First-principles data

When Na5CuSb2 (No. 51) is calculated with r2SCAN with independent particles and HSE06's gap, the spread in the absorption edge across light polarizations is 1.18 eV, the IPA optical dielectric constant is 9.02, the theoretical maximum solar cell efficiency for a film 30 nm thick is 8.7 % and the linear absorption coefficient at a wavelength of 589 nm is 9.36 per μm. When perovskite MnTiO3 is calculated with r2SCAN+U with independent particles and r2SCAN+U's gap, the spread in the absorption edge across light polarizations is 0.04 eV, the IPA optical dielectric constant is 6.29, the linear absorption coefficient at a wavelength of 589 nm is 0.33 per μm and the theoretical maximum solar cell efficiency for a film 50 nm thick is 10.8 %. We ran r2SCAN with independent particles and HSE06's gap on Rb3NaCuSiAs3 (No. 174) and found that its spread in the absorption edge across light polarizations is 0.84 eV, its IPA optical dielectric constant is 7.53, its theoretical maximum solar cell efficiency for a film 500 nm thick is 23.5 % and its linear absorption coefficient at a wavelength of 589 nm is 17.28 per μm. When TbCuO3 (No. 62) is calculated with r2SCAN+U with independent particles and r2SCAN+U's gap, the spread in the absorption edge across light polarizations is 0.07 eV, the IPA optical dielectric constant is 11.35, the linear absorption coefficient at a wavelength of 589 nm is 49.30 per μm and the theoretical maximum solar cell efficiency for a film 30 nm thick is 23.0 %.